First-principles data

Within DFT (PBEsol), Co4Ni3 (P6_3/m, #176) is found to have a density of states within about 0.4 eV of the Fermi energy of 1.035 states/eV per atom, a degree of spin polarisation around EF of -62.78 % and a highest spin moment of any atom of 1.675 μ_B.
Within BEEF-vdW, CaPd2Sn (Pna21) is found to have a density of states within about 0.4 eV of the Fermi energy of 0.462 states/eV per atom.
Within r2SCAN meta-GGA, a neutral Te vacancy in La3Te4 (I-43d) (28-atom cell) is found to have a density of states within about 0.4 eV of the Fermi energy of 0.784 states/eV per atom.
Ba3RuCu2O9 (P-3m1, #164) was studied in r2SCAN meta-GGA, where its density of states within about 0.4 eV of the Fermi energy equals 0.408 states/eV per atom, its degree of spin polarisation around EF equals 57.27 % and its highest spin moment of any atom equals 0.911 μ_B.
Within HSE12s, C(i)^{0} in Ti2PdIn (P4/mmm, #123) (32 atoms/cell) is found to have a density of states within about 0.4 eV of the Fermi energy of 0.798 states/eV per atom.
Within BEEF-vdW, Ti3Se (I-4, #82) is found to have a density of states within about 0.4 eV of the Fermi energy of 0.899 states/eV per atom.
Li(Al) in CsCl-type rhodium aluminide (1 in every 16 substituted) was studied in WC, where its density of states within about 0.4 eV of the Fermi energy equals 0.199 states/eV per atom.
Within r2SCAN meta-GGA, Mo substituting for Mn in Hf2MnB2 (P4/mbm) (1 in 6) is found to have a density of states within about 0.4 eV of the Fermi energy of 0.388 states/eV per atom.